DFT results

At the HSE06 hybrid DFT level, Li2DyIO6 [R-3] (remark: 4f levels left out) shows a theoretical band-gap energy of 4.90 eV.